Simulation summary

## C22H22N4 (P-1)
r²SCAN with spin–orbit coupling results
SOC-induced valence-band spin splitting: 0.00 meV
valence-band spin-splitting coefficient α: 0.00 eV Å
conduction-band spin splitting: 0.00 meV
linear spin-splitting coefficient of the conduction band: 0.00 eV Å

## (H3O)Br·H2O (P21/c)
r²SCAN with spin–orbit coupling results
SOC-induced valence-band spin splitting: 0.00 meV
valence-band spin-splitting coefficient α: 0.00 eV Å
conduction-band spin splitting: 0.00 meV
linear spin-splitting coefficient of the conduction band: 0.00 eV Å